Relaxed structures from a DFT study of the reaction AlCl3(g) → AlCl2* + Cl* (dissociative adsorption; AlCl2 goes to the Al adatom and Cl to the Al rest atom) at an adatom and the nearest rest atom (bare Al and bare Al) on clean AlN(0001)-2×2 with Al adatoms

They can include metastable forms and reference structures, such as a clean host or a free molecule. Learned potentials proposed many of the starting structures, and made any amorphous part.

A slab (Al52B3Cl3F9H9N48), relaxed in r2SCAN+rVV10 with the first 45 atoms held:
124
Lattice="10.7519 0 0 -5.3759 9.3114 0 0 0 27.5" pbc="T T F"
F 3.006 1.156 6
F 8.248 2.026 6
F -0.502 3.026 6
F -2.37 4.259 6
F 2.872 5.129 6
F 4.874 6.13 6
F 3.006 7.363 6
F -2.504 8.233 6
F -0.502 9.234 6
B 3.584 0 6.457
B -1.792 3.104 6.457
B 3.584 6.208 6.457
H 8.96 0 6.987
H 0.896 1.552 6.987
H 6.272 1.552 6.987
H 3.584 3.104 6.987
H 0.896 4.656 6.987
H 6.272 4.656 6.987
H -1.792 6.208 6.987
H -4.48 7.76 6.987
H 0.896 7.76 6.987
N 3.584 0 7.997
N 8.96 0 7.997
N 0.896 1.552 7.997
N 6.272 1.552 7.997
N -1.792 3.104 7.997
N 3.584 3.104 7.997
N 0.896 4.656 7.997
N 6.272 4.656 7.997
N -1.792 6.208 7.997
N 3.584 6.208 7.997
N -4.48 7.76 7.997
N 0.896 7.76 7.997
Al 1.792 0 8.585
Al 7.168 0 8.585
Al -0.896 1.552 8.585
Al 4.48 1.552 8.585
Al 1.792 3.104 8.585
Al 7.168 3.104 8.585
Al -0.896 4.656 8.585
Al 4.48 4.656 8.585
Al -3.584 6.208 8.585
Al 1.792 6.208 8.585
Al -0.896 7.76 8.585
Al 4.48 7.76 8.585
N 1.779 0 10.477
N -0.885 1.54 10.47
N 4.482 1.559 10.468
N 1.79 3.098 10.459
N 7.163 3.103 10.464
N -0.892 4.665 10.468
N 4.483 4.65 10.469
N 1.781 6.21 10.474
N 7.164 6.211 10.462
N -0.89 7.756 10.474
N 4.487 7.771 10.476
N 1.796 9.306 10.468
Al 3.577 0.002 11.073
Al 8.965 0.005 11.105
Al 0.897 1.552 11.115
Al 6.272 1.551 11.081
Al -1.785 3.097 11.063
Al 3.58 3.104 11.09
Al 0.899 4.649 11.087
Al 6.274 4.653 11.085
Al -1.796 6.21 11.087
Al 3.584 6.213 11.064
Al -4.479 7.762 11.11
Al 0.893 7.76 11.106
N 6.277 1.546 12.95
N -1.775 3.092 12.936
N 3.58 6.218 12.947
N 3.569 0.005 12.956
N 8.96 0.011 12.994
N 0.902 1.559 13.009
N 3.578 3.109 12.962
N 0.908 4.639 12.959
N 6.279 4.648 12.961
N -1.807 6.212 12.959
N 0.888 7.762 13.009
N 6.273 7.754 13.003
Al 1.795 0.006 13.619
Al 7.169 0.022 13.593
Al -0.89 1.566 13.627
Al 4.482 1.556 13.566
Al 1.807 3.11 13.641
Al 7.193 3.092 13.552
Al -0.895 4.653 13.55
Al 4.48 4.662 13.551
Al 1.794 6.18 13.557
Al 7.167 6.182 13.608
Al -0.937 7.767 13.577
Al 4.468 7.759 13.593
N 4.493 1.548 15.414
N 7.223 3.063 15.41
N -0.895 4.669 15.377
N 4.482 4.677 15.416
N -0.878 1.564 15.534
N 1.78 6.182 15.451
N 7.138 6.155 15.512
N -0.936 7.775 15.475
N 4.474 7.757 15.482
N -3.599 9.3 15.519
N 1.78 9.308 15.51
N 1.834 3.11 15.551
Al 0.864 7.73 15.84
Al 6.274 7.725 16.013
Al 0.917 1.567 16.139
Al 6.263 1.591 16.136
Al 3.674 3.111 16.146
Al -1.775 3.152 16.148
Al 6.252 4.523 16.074
Al 3.558 6.158 16.089
Al 3.604 0.045 16.191
Al 8.954 0.035 16.15
Al 0.853 4.649 16.17
Al -1.797 6.187 16.154
Al -0.934 4.714 17.979
Al 3.859 7.705 18.07
Al 5.127 2.449 18.304
Cl 6.166 7.418 18.286
Cl 1.06 1.472 18.382
Al 3.395 0.696 18.722
Cl -2.245 8.828 20.475

A slab (Al52B3Cl3F9H9N48), relaxed in r2SCAN+rVV10 with the first 45 atoms held:
124
Lattice="10.7519 0 0 -5.3759 9.3114 0 0 0 27.5" pbc="T T F"
F 3.006 1.156 6
F 8.248 2.026 6
F -0.502 3.026 6
F -2.37 4.259 6
F 2.872 5.129 6
F 4.874 6.13 6
F 3.006 7.363 6
F -2.504 8.233 6
F -0.502 9.234 6
B 3.584 0 6.457
B -1.792 3.104 6.457
B 3.584 6.208 6.457
H 8.96 0 6.987
H 0.896 1.552 6.987
H 6.272 1.552 6.987
H 3.584 3.104 6.987
H 0.896 4.656 6.987
H 6.272 4.656 6.987
H -1.792 6.208 6.987
H -4.48 7.76 6.987
H 0.896 7.76 6.987
N 3.584 0 7.997
N 8.96 0 7.997
N 0.896 1.552 7.997
N 6.272 1.552 7.997
N -1.792 3.104 7.997
N 3.584 3.104 7.997
N 0.896 4.656 7.997
N 6.272 4.656 7.997
N -1.792 6.208 7.997
N 3.584 6.208 7.997
N -4.48 7.76 7.997
N 0.896 7.76 7.997
Al 1.792 0 8.585
Al 7.168 0 8.585
Al -0.896 1.552 8.585
Al 4.48 1.552 8.585
Al 1.792 3.104 8.585
Al 7.168 3.104 8.585
Al -0.896 4.656 8.585
Al 4.48 4.656 8.585
Al -3.584 6.208 8.585
Al 1.792 6.208 8.585
Al -0.896 7.76 8.585
Al 4.48 7.76 8.585
N 1.779 -0.001 10.477
N -0.887 1.54 10.471
N 4.483 1.559 10.468
N 1.789 3.098 10.459
N 7.163 3.104 10.463
N -0.892 4.665 10.468
N 4.483 4.651 10.467
N 1.782 6.211 10.475
N 7.164 6.212 10.461
N -0.89 7.755 10.474
N 4.487 7.771 10.478
N 1.796 9.305 10.468
Al 3.577 0.001 11.07
Al 8.965 0.004 11.106
Al 0.895 1.551 11.113
Al 6.274 1.552 11.08
Al -1.786 3.098 11.063
Al 3.58 3.107 11.086
Al 0.899 4.651 11.085
Al 6.274 4.654 11.087
Al -1.797 6.21 11.088
Al 3.586 6.212 11.068
Al -4.479 7.76 11.113
Al 0.893 7.759 11.107
N 6.281 1.548 12.948
N -1.775 3.093 12.935
N 3.57 0.004 12.953
N 8.958 0.008 12.998
N 0.9 1.557 13.006
N 3.576 3.111 12.956
N 0.908 4.643 12.956
N 6.278 4.649 12.96
N -1.81 6.212 12.962
N 3.585 6.216 12.952
N 0.888 7.762 13.012
N 6.274 7.753 13.007
Al 4.483 1.558 13.547
Al -0.895 4.654 13.549
Al 1.796 0.005 13.615
Al 7.167 0.023 13.596
Al -0.894 1.566 13.625
Al 1.804 3.111 13.627
Al 7.192 3.098 13.558
Al 4.485 4.657 13.561
Al 1.799 6.18 13.56
Al 7.164 6.177 13.621
Al -0.938 7.765 13.576
Al 4.471 7.758 13.598
N 4.494 1.556 15.392
N 7.225 3.07 15.41
N -0.89 4.672 15.375
N 4.479 4.662 15.426
N -0.882 1.561 15.532
N 1.823 3.109 15.533
N 1.791 6.185 15.455
N 7.138 6.157 15.524
N -0.937 7.777 15.477
N 4.479 7.759 15.49
N -3.592 9.305 15.518
N 1.772 9.309 15.519
Al 0.863 7.725 15.845
Al 6.283 7.729 16.017
Al 0.91 1.57 16.122
Al 6.255 1.601 16.12
Al 3.648 3.094 16.113
Al -1.776 3.155 16.146
Al 3.572 6.151 16.094
Al 8.949 0.034 16.155
Al 3.614 0.055 16.167
Al 6.253 4.521 16.154
Al 0.858 4.653 16.169
Al -1.798 6.185 16.155
Al -0.921 4.718 17.975
Al 3.896 7.699 18.072
Al 5.276 2.789 18.259
Cl 6.214 7.516 18.302
Cl 1.081 1.542 18.36
Al 3.464 0.975 18.607
Cl 3.346 0.013 20.504

A slab (Al52B3Cl3F9H9N48), relaxed in r2SCAN+rVV10 with the first 45 atoms held:
124
Lattice="10.7519 0 0 -5.3759 9.3114 0 0 0 27.5" pbc="T T F"
F 3.006 1.156 6
F 8.248 2.026 6
F -0.502 3.026 6
F -2.37 4.259 6
F 2.872 5.129 6
F 4.874 6.13 6
F 3.006 7.363 6
F -2.504 8.233 6
F -0.502 9.234 6
B 3.584 0 6.457
B -1.792 3.104 6.457
B 3.584 6.208 6.457
H 8.96 0 6.987
H 0.896 1.552 6.987
H 6.272 1.552 6.987
H 3.584 3.104 6.987
H 0.896 4.656 6.987
H 6.272 4.656 6.987
H -1.792 6.208 6.987
H -4.48 7.76 6.987
H 0.896 7.76 6.987
N 3.584 0 7.997
N 8.96 0 7.997
N 0.896 1.552 7.997
N 6.272 1.552 7.997
N -1.792 3.104 7.997
N 3.584 3.104 7.997
N 0.896 4.656 7.997
N 6.272 4.656 7.997
N -1.792 6.208 7.997
N 3.584 6.208 7.997
N -4.48 7.76 7.997
N 0.896 7.76 7.997
Al 1.792 0 8.585
Al 7.168 0 8.585
Al -0.896 1.552 8.585
Al 4.48 1.552 8.585
Al 1.792 3.104 8.585
Al 7.168 3.104 8.585
Al -0.896 4.656 8.585
Al 4.48 4.656 8.585
Al -3.584 6.208 8.585
Al 1.792 6.208 8.585
Al -0.896 7.76 8.585
Al 4.48 7.76 8.585
N 1.782 0.006 10.466
N 7.17 0.001 10.458
N -0.885 1.55 10.471
N 4.482 1.559 10.468
N 1.786 3.103 10.469
N 7.164 3.109 10.475
N 4.486 4.647 10.473
N -0.89 4.658 10.477
N 1.78 6.204 10.469
N 7.164 6.205 10.467
N -0.893 7.752 10.469
N 4.485 7.765 10.469
Al 3.578 -0.001 11.071
Al 8.968 0.007 11.083
Al 0.897 1.548 11.116
Al 6.272 1.556 11.081
Al -1.789 3.099 11.086
Al 3.578 3.102 11.091
Al 0.896 4.656 11.109
Al 6.269 4.653 11.106
Al -1.79 6.203 11.085
Al 3.579 6.206 11.066
Al -4.476 7.77 11.088
Al 0.898 7.759 11.087
N 8.974 0.012 12.949
N 6.277 1.555 12.949
N 3.572 6.203 12.948
N 0.903 1.546 13.009
N 3.566 3.1 12.964
N 8.962 3.093 12.984
N 0.896 4.658 13.002
N 6.264 4.655 13.009
N -1.797 6.199 12.96
N -4.468 7.774 12.96
N 0.903 7.77 12.964
N -1.797 9.306 12.951
Al 7.19 0.014 13.559
Al -0.89 1.541 13.628
Al 4.481 1.547 13.563
Al 1.793 3.097 13.624
Al 7.171 3.081 13.589
Al -0.909 4.653 13.593
Al 4.439 4.651 13.578
Al -3.585 6.235 13.564
Al 1.794 6.229 13.597
Al -0.897 7.759 13.554
Al 4.481 7.759 13.551
Al -3.566 9.306 13.639
N 7.218 0.04 15.419
N 4.49 1.559 15.406
N -0.892 7.741 15.424
N 4.481 7.745 15.377
N -0.878 1.54 15.536
N 1.776 3.114 15.522
N 7.157 3.105 15.506
N 4.44 4.639 15.476
N -0.903 4.657 15.481
N -3.598 6.232 15.456
N 1.766 6.254 15.502
N -3.54 9.305 15.551
Al 6.24 4.68 15.843
Al 0.896 4.688 16.01
Al 0.885 7.876 16.047
Al 0.917 1.534 16.141
Al 6.253 1.514 16.145
Al -1.82 6.257 16.091
Al 3.679 0.002 16.161
Al 3.605 3.056 16.192
Al 8.952 3.068 16.15
Al 3.582 6.226 16.155
Al 6.229 7.768 16.172
Al 3.601 9.263 16.151
Al 4.441 7.7 17.979
Al -1.522 4.71 18.07
Al 5.097 0.719 18.326
Cl 0.785 5.01 18.278
Cl 1.047 1.645 18.387
Al 3.361 2.444 18.747
Cl 3.08 3.663 20.47

A slab (Al52B3Cl3F9H9N48), relaxed in r2SCAN+rVV10 with the first 45 atoms held:
124
Lattice="10.7519 0 0 -5.3759 9.3114 0 0 0 27.5" pbc="T T F"
F 3.006 1.156 6
F 8.248 2.026 6
F -0.502 3.026 6
F -2.37 4.259 6
F 2.872 5.129 6
F 4.874 6.13 6
F 3.006 7.363 6
F -2.504 8.233 6
F -0.502 9.234 6
B 3.584 0 6.457
B -1.792 3.104 6.457
B 3.584 6.208 6.457
H 8.96 0 6.987
H 0.896 1.552 6.987
H 6.272 1.552 6.987
H 3.584 3.104 6.987
H 0.896 4.656 6.987
H 6.272 4.656 6.987
H -1.792 6.208 6.987
H -4.48 7.76 6.987
H 0.896 7.76 6.987
N 3.584 0 7.997
N 8.96 0 7.997
N 0.896 1.552 7.997
N 6.272 1.552 7.997
N -1.792 3.104 7.997
N 3.584 3.104 7.997
N 0.896 4.656 7.997
N 6.272 4.656 7.997
N -1.792 6.208 7.997
N 3.584 6.208 7.997
N -4.48 7.76 7.997
N 0.896 7.76 7.997
Al 1.792 0 8.585
Al 7.168 0 8.585
Al -0.896 1.552 8.585
Al 4.48 1.552 8.585
Al 1.792 3.104 8.585
Al 7.168 3.104 8.585
Al -0.896 4.656 8.585
Al 4.48 4.656 8.585
Al -3.584 6.208 8.585
Al 1.792 6.208 8.585
Al -0.896 7.76 8.585
Al 4.48 7.76 8.585
N 1.781 0.006 10.466
N 7.171 0 10.457
N -0.886 1.551 10.471
N 4.483 1.559 10.469
N 1.787 3.104 10.47
N 7.164 3.11 10.475
N 4.486 4.647 10.474
N -0.889 4.658 10.478
N 1.78 6.203 10.468
N 7.166 6.204 10.468
N -0.892 7.751 10.468
N 4.484 7.764 10.469
Al 8.968 0.007 11.082
Al 0.896 1.55 11.113
Al 6.274 1.555 11.08
Al -1.789 3.1 11.087
Al 3.579 3.103 11.09
Al 0.897 4.658 11.113
Al 6.269 4.653 11.108
Al -1.788 6.203 11.087
Al 3.577 6.206 11.069
Al -4.477 7.768 11.086
Al 0.898 7.758 11.086
Al -1.798 9.309 11.067
N 8.975 0.011 12.946
N 6.28 1.554 12.948
N -1.798 9.304 12.945
N 0.9 1.549 13.006
N 3.568 3.1 12.964
N 8.96 3.096 12.987
N 0.898 4.66 13.007
N 6.264 4.656 13.012
N -1.793 6.199 12.963
N 3.568 6.203 12.952
N -4.468 7.77 12.957
N 0.902 7.768 12.959
Al 4.483 1.542 13.548
Al 4.48 7.758 13.55
Al 7.19 0.006 13.563
Al 9.858 1.541 13.625
Al 1.795 3.099 13.621
Al 7.169 3.081 13.59
Al -0.905 4.653 13.598
Al 4.438 4.653 13.577
Al -3.579 6.235 13.566
Al 1.79 6.237 13.616
Al -0.891 7.761 13.56
Al -3.57 9.304 13.622
N 7.223 0.033 15.414
N 4.493 1.547 15.392
N 4.485 7.742 15.375
N -0.898 7.754 15.425
N -0.883 1.544 15.532
N 1.784 3.11 15.524
N 7.148 3.105 15.514
N 4.439 4.638 15.479
N -0.897 4.655 15.49
N -3.586 6.229 15.459
N 1.762 6.258 15.52
N -3.553 9.306 15.53
Al 6.24 4.688 15.846
Al 0.906 4.687 16.018
Al 3.647 0.009 16.115
Al 0.909 1.533 16.123
Al 6.254 1.504 16.122
Al -1.804 6.265 16.094
Al 3.599 9.261 16.145
Al 3.615 3.047 16.168
Al 8.948 3.07 16.155
Al 3.577 6.23 16.156
Al 6.233 7.763 16.169
Al 0.876 7.892 16.154
Al 4.454 7.701 17.974
Al -1.484 4.717 18.071
Al 5.269 0.324 18.265
Cl 0.835 4.901 18.302
Cl 1.076 1.563 18.362
Al 3.458 2.134 18.615
Cl 3.329 3.11 20.504
